Calculated properties

r2SCAN+U gives TiNi2O4 (space group #227) a maximum local moment m_max of 1.69 μ_B, a saturation magnetization of 0.64 T and a lowest energy among non-FM spin configurations, referenced to FM of 1 meV per magnetic atom.
r2SCAN predicts that PtSi15C16 (space group #8) has a maximum local moment m_max of 0.38 μ_B, a saturation magnetization of 0.00 T and a lowest energy among non-FM spin configurations, referenced to FM of -20 meV per magnetic atom.
r2SCAN gives Al5Fe9La6 (space group #140) (remark: the magnetic order is undecided) a maximum local moment m_max of 2.77 μ_B, a saturation magnetization of 0.62 T, an abs(P(EF)) of 27 % and a lowest energy among non-FM spin configurations, referenced to FM of 2 meV per magnetic atom.
r2SCAN gives NiFe2B (space group #82) a maximum local moment m_max of 2.68 μ_B, a saturation magnetization of 1.67 T, an abs(P(EF)) of 52 % and a lowest energy among non-FM spin configurations, referenced to FM of 78 meV per magnetic atom.
r2SCAN+U gives MnF3 (space group #15) a maximum local moment m_max of 3.31 μ_B, a saturation magnetization of 0.92 T and a lowest energy among non-FM spin configurations, referenced to FM of 7.9 meV per magnetic atom. Measurements on it find an ordered moment of 4 μB (monoclinic, for Mn, neutron diffraction).
r2SCAN predicts that LaZr2N2 (space group Immm) has a maximum local moment m_max of 0.11 μ_B, a saturation magnetization of 0.00 T, an abs(P(EF)) of 0.00 % and a lowest energy among non-FM spin configurations, referenced to FM of -18 meV per magnetic atom.
PBEsol gives YMgCo2Ni2 (space group Imm2) a maximum local moment m_max of 1.12 μ_B, a saturation magnetization of 0.35 T, an abs(P(EF)) of 57 % and a lowest energy among non-FM spin configurations, referenced to FM of 10 meV per magnetic atom.
r2SCAN gives Ti5O8 (space group #1) (remark: the magnetic order is undecided) a maximum local moment m_max of 0.08 μ_B, a saturation magnetization of 0.01 T, an abs(P(EF)) of 1 % and a lowest energy among non-FM spin configurations, referenced to FM of 0.0 meV per magnetic atom.